First-principles data

crystal	symmetry	case	method	remark	result
Zn₂OS	I-42d, #122	native sulfur interstitial	HSE06	-	(2+/0) thermodynamic transition level above the valence band edge 0.73 eV; (2+/0) thermodynamic transition level below the conduction band edge 1.83 eV
CsCO₂N₆ (0 1 0) surface	P2₁/c, #14	terminated by O over CsN	r2SCAN	-	mean in-plane tensile surface stress 0.1 N/m
NaYTiO4	Pbcm	(211) surface, ending in Na2O over 2 O, from the bulk band edges	r2SCAN	-	electron affinity χ 3.3 eV
Hf₀.₅Zr₀.₅S₃	P2₁/m, #11	disordered solid solution	r²SCAN+rVV10	-	E_mix 0.1 meV atom⁻¹; regular-solution coefficient of the mixing energy 0.002 eV per shared site; ρ 4.63 g/cm³; (V − V_Vegard)/V_Vegard 0.1 %
HZO	Pc, #7	aluminum dopant on a zirconium site, modeled as an ordered alloy	HSE06	shallow levels aren't counted	lowest charge at which the defect is stable -1 e
NiLa₄LiO₈ (1 3 1) surface	Cmmm, #65	terminated by a half layer of O over 2 La, from the bulk band edges	r²SCAN+U	-	valence band maximum below the vacuum level 5.7 eV
wurtzite gallium nitride	-	sulfur–oxygen complex (S(N)–O(N))	r2SCAN	-	lowest energy found relative to the nearest-neighbour configuration for defects 4.5 Å apart in charge state +2 -0.11 eV
BaAs₂	Pc, #7	sulfur dopant on an arsenic site, Wyckoff 2a (0.72, 0.15, 0.25), at the chemical potential limit that most favors the defect	r²SCAN+rVV10 with HSE06 band edges	further charges may be stable	defect formation energy E^f for a mid-gap Fermi level 1.88 eV
calcium indium sulfide	Cccm, #66	vacancy on the sulfur sublattice, Wyckoff 8k, (x, y, z) = (0.25, 0.25, 0.18), lowest defect E_f over the allowed chemical potential range	r²SCAN with HSE06 band edges	further charges may be stable	defect formation energy of the +2 charge state for EF at the valence band edge -1.18 eV; defect formation energy of the +1 charge state for EF at the valence band edge 0.30 eV; defect formation energy of the 0 charge state for EF at the valence band edge 1.44 eV; defect formation energy of the -1 charge state for EF at the valence band edge 3.95 eV; defect formation energy of the -2 charge state for EF at the valence band edge 6.37 eV
Al₄CoB₂O₁₀	P2₁/c, #14	-	r²SCAN+U	-	NN B–O separation 1.44 angstrom; NN Al–O separation 1.81 angstrom; NN Co–O separation 2.01 angstrom
SiC	P63mc	Pd migration by the interstitial mechanism, 4H, charge 0	HSE06	-	migration energy in the (0 0 1) plane 0.82 eV
Pd₅CrAs (0 0 1) surface	P4/mmm, #123	terminated by As over 2 Pd and, on the other side, terminated by 2 Pd over CrPd	r2SCAN	-	surface energy γ̄ (mean of top and bottom surfaces) 1.35 J/m^2; mean direction-averaged surface stress (tensile positive) 1.6 N/m
rutile-type iridium oxide	-	isolated Cu solute atom	r2SCAN	it replaces Ir	E_sol at the solubility limit 0.80 eV; volume change ΔV -1.8 Å³ per solute atom; impurity moment μ_imp 0.8 Bohr magnetons
AuSrBa	P3m1, #156	-	r²SCAN+rVV10	-	NN Sr–Au separation 3.13 angstrom; NN Ba–Au separation 3.23 angstrom
beryllium metaphosphate (1 0 0) surface	C222₁, #20	terminated by a half layer of O over a half layer of P, 2 O, a half layer of O and Be₂P, from the bulk band edges	r2SCAN	-	valence band maximum below the vacuum level 9.0 eV
Al₄InSb₅	Imm2, #44	antimony antisite on the indium site, in the growth limit that most favours this defect	r²SCAN+rVV10 with HSE06 band edges	-	defect formation energy of the -4 charge state for EF at the valence band edge 8.19 eV
γ-copper molybdate (0 1 0) surface	-	terminated by O over O, Cu, MoO and O	r2SCAN	-	change in distance of the outermost O atoms from the slab midplane on relaxation -0.10 angstrom
C8H13CdCl2N5O4	P-1	H vacancy, site 2i at 0.02 0.88 0.15	r²SCAN+rVV10 with HSE06 band edges	-	(+/−) thermodynamic transition level above the valence band edge 2.05 eV; (+/−) thermodynamic transition level below the conduction band edge 2.40 eV
PrPdPb	P-62m	(0001) surface, ending in Pd2Pb3 over Pr3Pd	r2SCAN	-	work function 4.4 eV
lithium hexathiohypodiphosphate	P-3m1, #164	oxygen dopant on a sulfur site, Wyckoff position 6i (0.11, 0.89, 0.74)	r²SCAN with HSE06 band edges	further charges may be stable	(+/0) thermodynamic transition level above the valence band edge 0.17 eV; donor ionization energy (+/0) 3.55 eV
InLa₃Te₂ (1 0 3) surface	Immm, #71	terminated by InLa3Te2 over InLa3Te2	r²SCAN+rVV10	-	work function 3.3 eV
Ca₂SrBaS₄ (1 1 0) surface	Imma, #74	terminated by Ca2SrBaS4 over Ca2SrBaS4, from the bulk band edges	HSE06	-	electron affinity χ 2.0 eV
MoTaC	P4/nmm, #129	-	r2SCAN	-	atomic volume 13 Å^3/atom
GaAlN2	Pmc21	N vacancy, site 2b at 0.5 0.34 0.87	r²SCAN with HSE06 band edges	further charges may be stable	(3+/2+) thermodynamic transition level above the valence band edge 0.65 eV; (3+/2+) thermodynamic transition level below the conduction band edge 3.73 eV; (2+/+) thermodynamic transition level above the valence band edge 0.69 eV; (2+/+) thermodynamic transition level below the conduction band edge 3.69 eV; (+/0) thermodynamic transition level above the valence band edge 3.70 eV; donor ionization energy (+/0) 0.67 eV
HfTiN	Cmmm	(010) surface, ending in Hf over Ti2N2	r2SCAN	-	change in distance of the outermost Hf atoms from the slab midplane on relaxation -0.15 angstrom
Sr2ScGaS5	Cmc21	Ga on Sc's site	r²SCAN with HSE06 band edges	-	no. of unpaired e⁻ (charge +2) 0.00; no. of unpaired e⁻ (charge +1) 1; no. of unpaired e⁻ (charge 0) 0.00; no. of unpaired e⁻ (charge -1) 1; no. of unpaired e⁻ (charge -2) 0.00
Zn3BeS4	I-42m	Be vacancy	r²SCAN with HSE06 band edges	further charges may be stable	(2+/0) thermodynamic transition level above the valence band edge 0.50 eV; (2+/0) thermodynamic transition level below the conduction band edge 3.50 eV; (−/2−) thermodynamic transition level above the valence band edge 1.38 eV; (−/2−) thermodynamic transition level below the conduction band edge 2.62 eV
Sr2SnO4	P42/ncm	(110) surface, ending in Sr2SnO4 over O, from the bulk band edges	r2SCAN	-	electron affinity χ 1.3 eV
Mg2SiSe4	Pnma	Se vacancy, site 8d at 0.17 0.52 0.25	r²SCAN with HSE06 band edges	further charges may be stable	(2+/+) thermodynamic transition level above the valence band edge 0.94 eV; (2+/+) thermodynamic transition level below the conduction band edge 2.13 eV; (+/0) thermodynamic transition level above the valence band edge 1.20 eV; donor ionization energy (+/0) 1.87 eV
ErNaS₂	R-3m, #166	magnesium dopant on an erbium site	r²SCAN with HSE06 band edges	-	zero-phonon line for electron capture in charge state 0 2.75 eV; reorganisation energy λ for electron capture by a centre of charge 0 0.71 eV; mean energy of the phonons coupled to electron capture by a center of charge 0 26 meV; lower-bound Huang-Rhys factor for capture of an electron by the defect with charge 0 27.6; classical ΔEb for nonradiative electron capture at charge 0 1.46 eV; emission maximum assuming radiative electron capture by a center of charge 0 2.04 eV
Sr4Cu2O7	P21/c	N on O's site, site 2a at 0 0 0	HSE06	-	(2+/+) thermodynamic transition level above the valence band edge 0.65 eV; (2+/+) thermodynamic transition level below the conduction band edge 1.52 eV; (+/0) thermodynamic transition level above the valence band edge 1.60 eV; donor ionization energy (+/0) 0.58 eV
BaSF (1 1 0) surface	C2/m, #12	terminated by Ba over F, from the bulk band edges	r2SCAN	-	valence band maximum below the vacuum level 3.9 eV